## tetragonal FeLiP [P4/nmm, no. 129], (100)-oriented surface, 7.3 Å slab
DFT (PBEsol) results
remark: doubtful
mean distance to the nearest neighbour: 2.297 Å
distance between the film's outermost nuclei: 5.489 Å
shortest distance between two atoms: 2.118 Å

## orthorhombic magnesium germanium arsenide (MgGeAs$_2$) [Pna2$_1$, no. 33], (010)-oriented surface, 12.6 Å slab
HSE06@PBE results
electron affinity: 3.92 eV

## rhombohedral NiCoSi$_4$ [R$\bar{3}$m, no. 166]
SCAN results
density of states within about 0.4 eV of the Fermi level: 0.170 states/eV per atom

## otavite (cadmium carbonate)
DFT (PBEsol) results
lattice constant a: 4.960 Å
lattice constant c: 16.18 Å
measured: a = 4.92, c = 16.298 Å (calcite type (otavite), 299 K, X-ray diffraction)

## fcc calcium
PBE+D3(BJ) results
density of states within about 0.4 eV of the Fermi level: 1.173 states/eV per atom

## tetragonal NbRuSr$_2$O$_6$ [I4/m, no. 87]
DFT (PBEsol) results
density of states within about 0.4 eV of the Fermi level: 0.299 states/eV per atom
spin polarisation near the Fermi level: -52.68 %
largest spin moment on one atom: 0.747 μB

## trigonal TaWSe$_2$Te$_2$ [P3m1, no. 156], Cl-on-Se substitution ($\mathrm{Cl_{Se}}$) (next to 3 W), 1/8 substitution
DFT (r2SCAN) results
remark: doubtful: it includes the strain energy of another functional's geometry
substitution energy: 0.68 eV

## hexagonal TiIn$_2$MgN$_4$ [P$\bar{6}$m2, no. 187], (11$\bar{2}$0)-oriented surface, 8.8 Å slab
hybrid DFT (HSE06) results
computed smallest direct gap: 1.265 eV

## molybdenum ditelluride (MoTe$_2$), 2D slab
DFT (PBE) results
density of states within about 0.4 eV of the Fermi level: 0.291 states/eV per atom

## orthorhombic ZnHgCdTe$_3$ [Imm2, no. 44], (010)-oriented surface, 9.2 Å slab
DFT (PBE) results
electron affinity: 4.05 eV

## tetragonal Ga$_3$PtY [I$\bar{4}$m2, no. 119], neutral Pt monovacancy ($\mathrm{V_{Pt}}$), 25-atom simulation cell
DFT (r2SCAN) results
mean outward shift of the defect site's first shell of neighbours: -0.137 Å
largest shift of a host atom: 0.145 Å

## rhombohedral Ba$_2$HF$_3$ [R3m, no. 160], (11$\bar{2}$0)-oriented surface, 8.7 Å slab
DFT (PBEsol) results
ionization potential: 4.06 eV